Computed values

GaInPAs in R3m
functional: DFT (PBEsol)
a: 4.069 Å
lattice parameter c: 20.13 Å
density: 5.014 g/cm3
average nearest-neighbor distance: 2.469 Å
minimum distance from Ga to its nearest neighbors: 2.442 Å
maximum first-shell bond length around gallium: 2.450 Å

ZnMgF₄ in Cmmm, sheared by +3% between the [010] and [001] axes
functional: DFT (LDA)
calculated E_gap: 5.12 eV

germanium(II) selenide (GeSe), two-dimensional crystal, +3% uniaxial strain along the shortest lattice vector, other dimensions fixed
functional: hybrid DFT (HSE06)
calculated E_gap: 1.39 eV

MoNbTi₂N₄ in P3m1
functional: WC
DOS near EF (about ±0.2 eV): 0.644 states/eV per atom